With r2SCAN, we obtain for a neutral Mn-on-Ir antisite in BaMnIrAs2 (I-4m2) (25-atom cell) (remark: not the ground state) a near-Fermi-level density of states (DOS, window half-width ≈ 0.4 eV) of 0.489 states/eV per atom, a degree of spin polarisation around E_F of 27.90 %, a total spin magnetic moment of the cell of 19.43 μB and a largest atomic spin magnetic moment of 3.918 μB.

Calculations on intermetallic V3WRh8 (C2/m) with r²SCAN+SOC yield a near-Fermi-level density of states (DOS, window half-width ≈ 0.4 eV) of 1.006 states/eV per atom.

With LDA, we obtain for Se substituting for Br in PdBr2 (P42/mnm) (25% Se) a near-Fermi-level density of states (DOS, window half-width ≈ 0.4 eV) of 0.617 states/eV per atom.

With r²SCAN+SOC, we obtain for a substitutional Sc impurity at the Ti site in tantalum titanium carbide Ta5Ti2C7 (R-3m) (doped with 16.7% scandium) a near-Fermi-level density of states (DOS, window half-width ≈ 0.4 eV) of 0.271 states/eV per atom.

With LDA, we obtain for Mn substituting for Mo (site 1 of 2) in Mo2Ir3Co3 (P-6m2) (1 in 6) a near-Fermi-level density of states (DOS, window half-width ≈ 0.4 eV) of 1.005 states/eV per atom, a degree of spin polarisation around E_F of 11.88 %, a total spin magnetic moment of the cell of 5.392 μB and a largest atomic spin magnetic moment of 2.239 μB.

With r2SCAN, we obtain for intermetallic Fe4Co3Pd (I4_1/amd) a near-Fermi-level density of states (DOS, window half-width ≈ 0.4 eV) of 0.695 states/eV per atom, a degree of spin polarisation around E_F of -63.24 %, a VRH shear modulus G of 75.27 GPa, a Young's modulus (Voigt–Reuss–Hill average) of 199.2 GPa, an elastic stiffness coefficient c11 of 233.3 GPa and an elastic stiffness coefficient c12 of 171.8 GPa.

With PBEsol, we obtain for neutral interstitial Pt in yttrium platinum aluminum germanide Y3PtAl3Ge2 (P-62m) (27 atoms per supercell) a near-Fermi-level density of states (DOS, window half-width ≈ 0.4 eV) of 0.382 states/eV per atom.

With r2SCAN, we obtain for WVS2Se2 (P3m1) a near-Fermi-level density of states (DOS, window half-width ≈ 0.4 eV) of 0.200 states/eV per atom, a degree of spin polarisation around E_F of -34.69 % and a largest atomic spin magnetic moment of 0.986 μB.

With HSE06, we obtain for CoNi2Cu2 (P-3m1) (remark: doubtful: the cells may be in different spin or electronic states, so their differences needn't come from the stated change) a near-Fermi-level density of states (DOS, window half-width ≈ 0.4 eV) of 0.437 states/eV per atom, a degree of spin polarisation around E_F of -51.28 % and a largest atomic spin magnetic moment of 2.134 μB.

Calculations on the molybdenum rhenium sulfide MoReS4 (Pmmn) with LDA yield a near-Fermi-level density of states (DOS, window half-width ≈ 0.4 eV) of 0.447 states/eV per atom.

With optPBE-vdW, we obtain for a substitutional Pb impurity at the As site in gold bismuth arsenide AuBi2As (R3m) (1 out of 7) a near-Fermi-level density of states (DOS, window half-width ≈ 0.4 eV) of 0.458 states/eV per atom.

With HISS, we obtain for Co substituting for Ni (next to 3 Al, 1 Cu, 3 Ni and 4 Ti) in Ti2Ni3CuAl2 (P3m1) (1 in 12) a near-Fermi-level density of states (DOS, window half-width ≈ 0.4 eV) of 0.347 states/eV per atom.

With r²SCAN+D3(BJ)-ATM, we obtain for neutral interstitial N in La2NTe (Cccm) (32 atoms per supercell) a near-Fermi-level density of states (DOS, window half-width ≈ 0.4 eV) of 0.407 states/eV per atom.

With LDA, we obtain for the magnesium titanium carbide MgTi3C (Pm-3m) a near-Fermi-level density of states (DOS, window half-width ≈ 0.4 eV) of 0.677 states/eV per atom.

Calculations on LaAl4 (Immm) with optB86b-vdW yield a near-Fermi-level density of states (DOS, window half-width ≈ 0.4 eV) of 0.491 states/eV per atom.

Calculations on N substituting for B in AlB2-type ScB2 (P6/mmm) (1 in 16) with r2SCAN yield a near-Fermi-level density of states (DOS, window half-width ≈ 0.4 eV) of 0.260 states/eV per atom.

Calculations on a neutral vacant Na site in sodium iridium lead oxide NaIrPb2O6 (R3) (40 atoms per supercell) with r²SCAN+SOC yield a near-Fermi-level density of states (DOS, window half-width ≈ 0.4 eV) of 0.372 states/eV per atom.

Calculations on a substitutional Te impurity at the S site in copper aluminum sulfide Cu3AlS4 (I-42m) (1 out of 16) with HSEsol yield a near-Fermi-level density of states (DOS, window half-width ≈ 0.4 eV) of 0.467 states/eV per atom.

Calculations on neutral interstitial Y in intermetallic Y2Au3AgGa4 (P-4m2) (30 atoms per supercell) with HSE06 yield a near-Fermi-level density of states (DOS, window half-width ≈ 0.4 eV) of 0.305 states/eV per atom.

With optB88-vdW, we obtain for intermetallic Hf2NiAl3 (P6_3/mmc) a near-Fermi-level density of states (DOS, window half-width ≈ 0.4 eV) of 0.831 states/eV per atom.

Calculations on Ru2Ni3Cu2 (R3m) with r²SCAN+rVV10 yield a near-Fermi-level density of states (DOS, window half-width ≈ 0.4 eV) of 1.010 states/eV per atom, a degree of spin polarisation around E_F of -36.31 % and a largest atomic spin magnetic moment of 0.732 μB.

With r²SCAN+rVV10, we obtain for a neutral vacant Si site (site 3 of 3) in carborundum (Imm2) (30 atoms per supercell) a near-Fermi-level density of states (DOS, window half-width ≈ 0.4 eV) of 0.141 states/eV per atom.

With rSCAN, we obtain for intermetallic W2Al5 (P4/mbm) a near-Fermi-level density of states (DOS, window half-width ≈ 0.4 eV) of 0.409 states/eV per atom.

Calculations on intermetallic Ti2TaWAl8 (Pm) with PBEsol yield a near-Fermi-level density of states (DOS, window half-width ≈ 0.4 eV) of 0.539 states/eV per atom.